Calculated properties

Task: estimate the HSE06//r2SCAN+rVV10 result for initially bare amorphous HfO2, after replacing 0.8 O per nm² by 2 Cl each (1.20 nm² cell) (remark: one patch of a glass that a learned potential made).
Answer: E_v of the slab relative to E_vac -8.26 eV and absolute conduction band edge energy of the slab (vacuum scale) -2.80 eV

Task: estimate the r2SCAN+rVV10 result for a free-standing Hf0.5Zr0.5O2 slab (parent phase: antipolar orthorhombic Pbca, orientation: (010), cation layers: 4) (indexed on a 10.0 × 5.2 × 5.1 Å cell, Hf and Zr in alternate planes, bare) (remark: not checked against measurements; the k-mesh can miss a band edge).
Answer: electron affinity from the bulk CBM, averaged over both surfaces 4.54 eV

Q: What does ωB97M-V//ωB97X-D3(BJ) give for the Sn⁻ + S dissociation channel of gas-phase SnS⁻ (remark: not checked against measurements)?
A: The 0 K dissociation energy is 4.63 eV.

Task: estimate the r2SCAN+rVV10 result for a free-standing (111) film of 3 cation layers cut from non-polar orthorhombic (Pbcn) ZrO2 (indexed on a 5.0 × 5.6 × 5.2 Å cell, bare) (remark: not checked against measurements; the Pbcn crystal isn't quite a minimum; the film left that phase as it relaxed, and what it became depends on the search; the k-mesh can miss a band edge).
Answer: ionisation energy (mean of both faces) 7.14 eV, depth of the conduction band minimum below the vacuum level, averaged over both faces 2.79 eV and calculated band gap E_g (counting any surface states) 4.35 eV

Q: What does optB88-vdW//rev-vdW-DF2 give for SiH4 adsorbed on Mo(110) with an Br precoverage of 3.6 nm⁻² (1.12 nm² cell) (remark: the same calculation in rev-vdW-DF2 missed its lab check on clean surfaces; an adsorbed state may be short-lived; it may split as it lands)?
A: The surface binding energy of the adsorbate, E_b (negative if bound) is -1.99 eV and the E_ads − E_ads(clean surface), positive if weaker is 0.27 eV.

Task: estimate the DFT (r2SCAN) result for the hcp Ru(0001) / hcp Ru(0001) interface with 7 O atoms per nm² inserted (listed from the bottom up, close-packed rows parallel) (remark: an idealized interface; a lower structure may exist).
Answer: net Bader charge per unit area of the O -6.3 e/nm²

Task: estimate the DFT (r2SCAN) result for an In atom (bonded to 6 O at 2.05 to 2.47 Å) in amorphous oxide with a metal composition of In:Ga:Zn = 1:2:1 (defect-free, quenched sample 4) (remark: such values missed their lab check, which had only other elements; a learned potential made the glass; the sign means little, as η is near 1).
Answer: QCC C_Q for In-115 -162 MHz and electric field gradient asymmetry parameter 0.97

Task: estimate the HSE06 on r2SCAN geometries result for a Ga atom (bonded to 4 O at 1.84 to 1.88 Å) in amorphous InGaZnO4 (cooled at 3 K/ps) (defect-free, quenched sample 2) (remark: such values missed their lab check; a learned potential made the glass).
Answer: ⁷¹Ga QCC (C_Q) -13.9 MHz